Calculated properties

## single Ni atom on freestanding 1H-MoSe2 monolayer with one Se vacancy in the top Se layer
r²SCAN+rVV10 results
remark: not checked against measurements
ΔE‡ for downward passage through the sheet, relative to the landing site on the upper face: 2.58 eV
energy barrier for penetration through the sheet from below, measured from the landing site: 1.14 eV

## single Fe atom on free-standing monolayer 1H-WSe2 with a V_WSe3 vacancy complex (one W and three neighbouring Se, cut from the upper face)
RPBE on r²SCAN+rVV10 geometries results
remark: not checked against measurements; the top is a crossing of two electronic states; assumes that the spin changes freely; leaving the opening costs more
ΔE‡ for downward passage through the sheet, relative to the landing site on the upper face: 0.15 eV
energy barrier for penetration through the sheet from below, measured from the landing site: 0.13 eV

## one Pd atom on free-standing pristine monolayer 1H-WSe2, at 6% biaxial tension
rev-vdW-DF2 on r²SCAN+rVV10 geometries results
remark: not checked against measurements; assumes that the spin changes freely
barrier to cross the sheet from its landing position: 1.57 eV

## one Zn atom on free-standing pristine monolayer 1T-PtSe2
HSE06+rVV10 on r²SCAN+rVV10 geometries results
remark: not checked against measurements; a trap on the path costs more to leave
barrier to cross the sheet from its landing position: 1.62 eV

## Sn adatom on a free-standing 1H-WS2 monolayer with a nearest-neighbour S divacancy in the top layer
RPBE on r²SCAN+rVV10 geometries results
remark: not checked against measurements; assumes that the spin changes freely
ΔE‡ for downward passage through the sheet, relative to the landing site on the upper face: 5.58 eV
energy barrier for penetration through the sheet from below, measured from the landing site: 4.14 eV

## one Mo atom on free-standing monolayer 1H-MoSe2 with a vacancy of one Mo and three of its Se neighbours (cut from the upper face)
RPBE on r²SCAN+rVV10 geometries results
remark: not checked against measurements; a lower path may be missing; leaving the opening costs more
ΔE‡ for downward passage through the sheet, relative to the landing site on the upper face: 0.99 eV
energy barrier for penetration through the sheet from below, measured from the landing site: 1.16 eV

## single Nb atom on defective monolayer h-BN (divacancy, free-standing)
rev-vdW-DF2 on r²SCAN+rVV10 geometries results
remark: not checked against measurements; leaving the opening costs more
barrier to cross the sheet from its landing position: 1.08 eV

## one Bi atom on free-standing graphene with a four-atom hole (one C and its three neighbours)
RPBE on r²SCAN+rVV10 geometries results
remark: not checked against measurements; assumes that the spin changes freely
barrier to cross the sheet from its landing position: 2.94 eV

## one V atom on free-standing pristine monolayer h-BN
RPBE on r²SCAN+rVV10 geometries results
remark: not checked against measurements; assumes that the spin changes freely
barrier to cross the sheet from its landing position: 4.61 eV

## Cs adatom on free-standing DV-graphene with 4 rim C atoms exchanged for O
r²SCAN+rVV10 results
remark: not checked against measurements
barrier to cross the sheet from its landing position: 6.17 eV

## one Mn atom on free-standing pristine monolayer 1H-WS2
r²SCAN+rVV10 results
remark: not checked against measurements; assumes that the spin changes freely
barrier to cross the sheet from its landing position: 2.71 eV

## Na single atom on defective free-standing 1H-TaS2 monolayer with one missing Ta atom
r²SCAN+rVV10 on rev-vdW-DF2 geometries results
remark: not checked against measurements; noisy, as this method makes the sheet falsely magnetic
barrier to cross the sheet from its landing position: 0.92 eV

## isolated Ir atom on suspended defect-free single-layer h-BN, strained 6% biaxially in tension
r²SCAN+rVV10 results
remark: not checked against measurements
barrier to cross the sheet from its landing position: 2.09 eV

## one Mg atom on free-standing graphene with a trivacancy
RPBE on r²SCAN+rVV10 geometries results
remark: not checked against measurements; leaving the opening costs more
barrier to cross the sheet from its landing position: 0.53 eV

## single Rh atom on freestanding 1H-MoS2 monolayer with one S vacancy in the top S layer
RPBE on r²SCAN+rVV10 geometries results
remark: not checked against measurements
ΔE‡ for downward passage through the sheet, relative to the landing site on the upper face: 4.99 eV
energy barrier for penetration through the sheet from below, measured from the landing site: 3.52 eV

## single Mo atom on free-standing graphene with a V_C monovacancy, 4% biaxial tensile strain
r²SCAN+rVV10 results
remark: not checked against measurements; leaving the opening costs more
barrier to cross the sheet from its landing position: 2.64 eV

## one Au atom on free-standing monolayer 1H-MoTe2 with O in place of one Te of the upper face
RPBE on r²SCAN+rVV10 geometries results
remark: not checked against measurements
ΔE‡ for downward passage through the sheet, relative to the landing site on the upper face: 1.92 eV
energy barrier for penetration through the sheet from below, measured from the landing site: 2.00 eV

## single Li atom on freestanding 1H-WSe2 monolayer with one Se vacancy in the top Se layer
r²SCAN+rVV10 results
remark: not checked against measurements; the path crosses beside the opening
ΔE‡ for downward passage through the sheet, relative to the landing site on the upper face: 3.83 eV
energy barrier for penetration through the sheet from below, measured from the landing site: 3.38 eV

## single Mg atom on freestanding 1H-MoTe2 monolayer with one Te vacancy in the top Te layer
HSE06+rVV10 on r²SCAN+rVV10 geometries results
remark: not checked against measurements; assumes that the spin changes freely
ΔE‡ for downward passage through the sheet, relative to the landing site on the upper face: 3.34 eV
energy barrier for penetration through the sheet from below, measured from the landing site: 1.41 eV

## single Ti atom on free-standing monolayer 1H-WSe2 with a V_WSe3 vacancy complex (one W and three neighbouring Se, cut from the upper face)
r²SCAN+rVV10 results
remark: not checked against measurements; assumes that the spin changes freely; leaving the opening costs more
ΔE‡ for downward passage through the sheet, relative to the landing site on the upper face: 0.11 eV
energy barrier for penetration through the sheet from below, measured from the landing site: 0.00 eV

## single Sr adatom on a free-standing pristine InSe monolayer
rev-vdW-DF2 on r²SCAN+rVV10 geometries results
remark: not checked against measurements; may not be converged; a trap on the path costs more to leave
barrier to cross the sheet from its landing position: 1.03 eV

## Al adatom on a free-standing 1H-WS2 monolayer with a nearest-neighbour S divacancy in the top layer
RPBE on r²SCAN+rVV10 geometries results
remark: not checked against measurements; assumes that the spin changes freely
ΔE‡ for downward passage through the sheet, relative to the landing site on the upper face: 3.36 eV
energy barrier for penetration through the sheet from below, measured from the landing site: 3.14 eV

## one W atom on free-standing pristine monolayer 1H-WSe2, at 4% biaxial tension
r²SCAN+rVV10 results
remark: not checked against measurements; the top is a crossing of two electronic states; a trap on the path costs more to leave; assumes that the spin changes freely
barrier to cross the sheet from its landing position: 0.21 eV

## isolated Hf atom on unsupported graphene with a tetravacancy centred on one C site, its three neighbours also missing
RPBE on r²SCAN+rVV10 geometries results
remark: not checked against measurements; leaving the opening costs more
barrier to cross the sheet from its landing position: 0.22 eV